First-principles data

Calculations on Hf7SiO16 in Pc with r2SCAN meta-GGA yield a formation energy from the elements of -3.61 eV per atom.

Calculations on La10Pb3Sb3 in P-62m with r2SCAN+rVV10 yield a density ρ of 7.29 g cm⁻³, a formation energy with respect to competing phases of 18 meV/atom, a cohesive energy of 4.71 eV per atom and an electronic density of states at the Fermi level N(EF) of 0.63 per eV per atom.